Mo(CH3)* → Mo* + CH3* on the Mo(110) surface by harmonic transition-state theory on optB88-vdW//rev-vdW-DF2 (remark: the same calculation in rev-vdW-DF2 missed its lab check on barriers) -> 200 °C forward rate constant, log10(k/s⁻¹) 11.9, 300 °C forward rate constant, log10(k/s⁻¹) 12.0, 400 °C forward rate constant, log10(k/s⁻¹) 12.1, log10 of the site-normalized backward rate constant in s⁻¹ at unit coverages, 300 °C 8.6